A Si atom (bonded to 4 Cl) of intact adsorbed SiCl4 on bare W(110) (coverage 0.88 per nm²) was studied in r²SCAN ΔSCF on r²SCAN+rVV10 geometries (remark: not checked against measurements; at best metastable, as a reacted form is lower), where its work-function-corrected Si 2p3/2 binding energy shift vs. Si with 4 bonded Cl neighbours in SiCl<sub>4</sub> vapour (Φ of the adsorbate-free surface added) equals -2.00 eV, its initial-state Si 2p3/2 binding energy shift (vs. Si bound to 4 Cl in gaseous SiCl<sub>4</sub>, work function of the adsorbate-free surface added) equals 1.29 eV and its final-state (FS) term of the Si 2p3/2 CLS (ref. Si bound to 4 Cl in SiCl<sub>4</sub> gas, adsorbate-free surface WF added) equals -3.29 eV.